Calculated properties

According to r²SCAN+rVV10//rev-vdW-DF2, O₂ on the (10-15) face of ruthenium precovered by N,N′-dimethylacetamidinate at 2.4 per nm² (1.69 nm² cell, Me-amd: N,N'-dimethylacetamidinate) (remark: the same calculation in rev-vdW-DF2 missed its lab check on clean surfaces; an adsorbed state may be short-lived; it may split as it lands) has an adsorption energy (negative values indicate binding) of -2.51 eV. At the ωB97X-D3(BJ) level, gaseous Cr(CO)4(PH3)⁻ (doublet, anion of: tetracarbonyl(phosphine)chromium) shows a zero-point energy of 1.665 eV. At the LAK ΔSCF on r²SCAN geometries level, a Zn atom (neighbours O at 1.90, 1.92 and 2.04 Å; H at 1.76 Å; nearest metal In at 3.03 Å; 1.71 Å from the defect) at an O vacancy holding one H (charge +1; as H on metal; the missing O was bonded to 2 In and 2 Zn; nearest metals Zn at 1.7 Å, Zn at 1.8 Å, In at 2.5 Å, In at 2.7 Å and Zn at 3.6 Å) in a-InGaZnO (In:Ga:Zn = 3:1:1) (remark: not checked against measurements; a learned potential made the glass; without the cell's charged background, about 0.2 eV higher per unit of positive charge) shows a XPS chemical shift ΔEb of the Zn 2p level relative to its mean in the defect-free film of 0.59 eV. According to ωB97M-V/SMD//B3LYP-D4, Si-Si bond oxidation by H₂O₂ in water (silicon cluster model SiH₂(SiH₃)-SiH₃) (4 further explicit waters, etchant at 1 mol/L, multistep oxidation) (remark: this method missed its lab check) has a gas-phase electronic contribution to ΔG‡ at 25 °C of 78.0 kJ/mol, a continuum solvation correction ΔΔG_solv to the free-energy barrier at 25 °C of -11.0 kJ/mol, a zero-point vibrational energy (ZPVE) contribution to the Gibbs energy of activation at 25 °C of 0.0 kJ/mol, a thermal enthalpy contribution to ΔG‡ at 25 °C of -1.3 kJ/mol and an entropy term (-TΔS) of the free energy barrier at 25 °C of 52.8 kJ/mol. According to optB88-vdW//rev-vdW-DF2, the reaction Ni(CH2CHCH2)(Cp)* → Ni(CH2CHCH)(Cp)* + H* on Ni-terminated δ-Ni2Si(100) (axes b < a < c) precovered with 3.8 Cl per nm² (1.05 nm² cell) (remark: the same calculation in rev-vdW-DF2 missed its lab check on clean surfaces' barriers; the barrier may be too high, as the path starts above the reactants' lowest state; the layer rearranges into a higher form than its reference, and a lower one may exist) has a transition-state level on the energy profile, with the gas-phase reactant as zero of -1.80 eV. According to TASK on r²SCAN+rVV10 geometries, a shorted capacitor of polar (Pca21) Hf0.5Zr0.5O2 (001) between W(110) electrodes (8 cation planes thick, ordered alloy, bcc W strained to fit the film, abrupt single-domain model, polarization counted from cubic fluorite, with 1/2 F added for each outermost cation at its top interface, at the top electrode) (remark: the same calculation in r2SCAN+rVV10 missed its lab check; includes any change in the interface's bonding) has a Φn(P away from electrode) − Φn(P toward electrode) of -0.83 eV. At the DFT (r2SCAN) level, Li at a substitutional site (Li_C) in diamond (C) (net spin 3 μB at charge 0 and 2 μB at charge -1) (remark: the spin is unsure; this method missed its lab check) shows a transition level ε(-1/0) measured from the VBM of 1.88 eV and a transition level ε(-1/0) measured down from the CBM of 2.48 eV. According to DFT (r2SCAN), an O atom (bonded to 2 In and 2 Ga; 3.52 Å from the defect) at an O vacancy (charge +2; the missing O was bonded to 4 In; nearest metals In at 2.2 Å, In at 2.4 Å, In at 2.6 Å, Ga at 2.7 Å and In at 2.8 Å) in amorphous In-Ga-Zn oxide (In:Ga:Zn = 2:3:1) (remark: not checked against measurements; a learned potential made the glass; without the cell's charged background, about 0.2 eV higher per unit of positive charge; with the core hole its sign may differ) has an O 1s binding energy shift without final-state effects, relative to the O average in the defect-free film of 0.04 eV and an initial-state O 1s core-level binding energy shift relative to the same atom in the defect-free structure of 0.09 eV. At the PBEsol on HSE06 geometries level, an N vacancy (charge +1; 1.6 Å into the amorphous Si3N4 from the interface; nearest its centre are Si at 1.4 Å, Si at 1.5 Å and N at 2.4 Å) in a stack of (001)Si/Si₃N₄ structure (remark: atoms' shifts narrowly missed their lab check; one small model of the interface) shows a defect-induced N 1s core-level binding energy shift (initial-state approximation, single atom at 2.8 Å from the defect centre, lower-valued of 2 groups there) of 0.13 eV, a defect-induced N 1s XPS binding energy shift in the initial-state approximation for the one atom of the higher-valued of 2 types located 2.8 Å from the center of the defect of 0.28 eV, a N 1s ΔBE due to the defect (initial state, single atom, r = 2.9 Å from the defect centre) of 0.19 eV, a defect-induced N 1s core-level binding energy shift (initial-state approximation, single atom at 3.0 Å from the defect centre, lower-valued of 2 groups there) of 0.24 eV, a defect-induced N 1s XPS binding energy shift in the initial-state approximation for the one atom of the higher-valued of 2 types located 3.0 Å from the center of the defect of 0.48 eV and a Si 2p ΔBE due to the defect (initial state, single atom, r = 3.1 Å from the defect centre) of 0.26 eV. At the r²SCAN ΔSCF on r²SCAN+rVV10 geometries level, a surface Ti atom (bonded to 8 Si, and to Cl of the adsorbate; 0.1 Å above the adsorbate-free surface's top heavy atom; one of 4 alike) beside reacted GeCl4 (split into Ge (on Si) and 4 × Cl (on Ti)) on bare C54-TiSi2(001) (coverage 0.64 per nm²) (remark: its lab check passed, but had no case like this; the thin slab distorts; the surface is metastable, as it has a lower form; its calibration, in a metal, may not carry over; other products may be lower) shows an EB(Ti 2p3/2) (EF = 0, calibrated to one experimental line) of 454.24 eV. At the DFT (r2SCAN) level, an O atom (bonded to 2 In and 1 Ga; 2.55 Å from the defect) at an O vacancy holding two H (charge 0; as two H on metals; the missing O was bonded to 1 In and 2 Ga; nearest metals Ga at 1.9 Å, Ga at 2.0 Å, In at 2.5 Å, In at 3.1 Å and In at 3.3 Å) in a-In-Ga-O (cation ratio In:Ga = 2:1) (remark: not checked against measurements; a learned potential made the glass; with the core hole its sign may differ) shows an O 1s binding energy shift without final-state effects, relative to the O average in the defect-free film of -0.41 eV and an initial-state O 1s core-level binding energy shift relative to the same atom in the defect-free structure of -0.14 eV. According to harmonic transition-state theory on RPBE//rev-vdW-DF2, HCOOH* → COOH* + H* on Ir(211) precovered with 9.1 CO/nm² (1.09 nm² cell) (remark: the reactant is unbound in this method, so this means little) has a log10 of the rate constant of the forward reaction in s⁻¹ at 200 °C of 3.9, a log10 of the rate constant of the forward reaction in s⁻¹ at 300 °C of 5.4 and a log10 of the rate constant of the forward reaction in s⁻¹ at 400 °C of 6.5. According to RPBE//rev-vdW-DF2, the reaction AlH2(dmap)* → AlH2* + dmap* on Ni(111) (dmap: 1-dimethylamino-2-propoxide) (remark: only an estimate, as no saddle converged; a reactant or product has no intact minimum; further bonds break past the saddle) has an activation barrier relative to the adsorbed reactant of 2.04 eV and a transition-state level on the energy profile, with the gas-phase reactant as zero of 1.32 eV. At the hybrid DFT (HSE06) level, an interstitial K atom (Kᵢ) in 3R-MoS₂ (with the pure elements as reservoirs) (remark: a lower state may be missing; not checked against measurements) shows a midgap formation energy of 1.32 eV, a stable charge state q at midgap EF of 1 e and a formation energy in the +1 charge state with the Fermi level at the valence band maximum of 0.67 eV. According to DFT (r2SCAN), an In atom (bonded to 6 O; 3.71 Å from the defect) at an O vacancy with two H 4.1 and 4.2 Å away (charge 0; as two H on metals; the missing O was bonded to 4 In; the metals nearest to the vacant site are In at 2.3 Å, In at 2.6 Å, In at 2.6 Å, In at 2.8 Å and Zn at 3.0 Å) in amorphous In-Zn oxide (In:Zn = 1:2) (remark: such values missed their lab check, which had only other elements; a learned potential made the glass) has a quadrupole coupling constant C_Q of ¹¹⁵In of 98 MHz and a quadrupolar asymmetry parameter ηQ of 0.34. At the rev-vdW-DF2 level, Ti_W point defect in 1L Janus WSSe (2H), free-standing (remark: not checked against measurements) shows a formation energy of the neutral defect relative to bulk hcp Ti and bulk bcc W of -0.52 eV.